With r²SCAN molecular dynamics, we obtain for the recoil ejection of RuH from the surface of Ru(0001), with a full layer of H in fcc hollows (kick along the outward normal to the group RuH as a whole with ligands that it shared with its neighbours, which has 9 Ru-Ru, 2 Ru-H and 2 H-Ru bonds to the surface and whose Ru lies 1.04 Å below the highest atom, 1.01 nm² cell at 0 K) (remark: not checked against measurements) an estimated final outward KE of ejected Ru following a recoil of 8.631 eV of 0.21 eV and an estimated final outward KE of ejected Ru following a recoil of 12.38 eV of 3.96 eV.